Calculations on Ta5VRhNi (#25) with PET-OMat-S (machine-learned potential) yield a formation energy of -0.18 eV per atom.